MoB₄ (Immm) by r2SCAN => density of states within about 0.4 eV of the Fermi energy 0.096 states/eV per atom
PtPdSi₂ (Pmc2₁) by optB88-vdW => E_f -0.48 eV/atom
ordered In₀.₅Ga₀.₅Se, isolated sheet, 180°-twisted bilayer, Se-on-Se stacking by SevenNet-0+D3(BJ) (machine-learned potential) => binding energy per unit area between the two layers 0.177 J/m²
IrPt (P-6m2), 3 + 3 superlattice by PBEsol => crystal density 22.03 g/cm3, average distance from each atom to its closest neighbor 2.706 angstrom, lattice parameter a 2.725 angstrom, c-axis length 13.62 angstrom, mean interatomic distance between iridium and its 12 nearest neighbouring atoms 2.719 angstrom, mean interatomic distance between platinum and its 12 nearest neighbouring atoms 2.768 angstrom
ordered Mg₀.₅Cd₀.₂₅Zn₀.₂₅Se (C2/m) by PBE (remark: doubtful: it includes the strain energy of another functional's geometry) => E_f -0.81 eV/atom
PdNiSi2 (Pmmn) by LDA => density of states within about 0.4 eV of the Fermi energy 0.279 states/eV per atom
PdRuFe₄ (Cmmm), 1/1 superlattice by MACE-MPA-0 (machine-learned potential) => E_f 0.12 eV/atom
ordered Ga₀.₅Al₀.₅As₀.₅P₀.₅ (Pmm2), 3/3 superlattice by MACE-MPA-0+D3(BJ) (machine-learned potential) => cell volume per atom 21.5 Å3/atom
InBr (Cmcm) by PBEsol => m_h* (harmonic average over directions) 0.236 m_e, maximum zone-centre phonon frequency ω_max of the modelled cell 100.0 cm^-1
NbS2, sheet, two layers, turned 180°, S over Nb by PBE+D3(BJ) => lattice parameter a 3.307 angstrom, average distance from each atom to its closest neighbor 2.467 angstrom, thickness between the outermost atoms 9.133 angstrom, spacing d between monolayer centers in the bilayer 5.998 angstrom
ordered PtGe₀.₅Si₀.₅ (Pmn2₁) by PBE => E_f -0.56 eV/atom
SnSb₂Te₄, isolated sheet, 180°-twisted bilayer, Te-on-Te stacking by rev-vdW-DF2 => VBM depth below vacuum 5.01 eV
Mg₂CdAsP (P4̄m2), 4/4 superlattice by MACE-MPA-0 (machine-learned potential) => cell volume per atom 21.1 Å3/atom
LaCeCu₂Sn₂ (P6̄m2), 2/2 superlattice by PBEsol => crystal density 7.702 g/cm3, average distance from each atom to its closest neighbor 2.807 angstrom, lattice parameter a 4.526 angstrom, c-axis length 15.64 angstrom, mean interatomic distance between lanthanum and its 12 nearest neighbouring atoms 3.368 angstrom, mean interatomic distance between cerium and its 12 nearest neighbouring atoms 3.169 angstrom
PdPtTe2Se2 (P3m1), 1 + 1 superlattice by PBEsol => density of states within about 0.4 eV of the Fermi energy 0.385 states/eV per atom
PtSe2, sheet, two layers, turned 180°, Se over Se by PBE+D3(BJ) => binding energy per unit area between the two layers 0.280 J/m²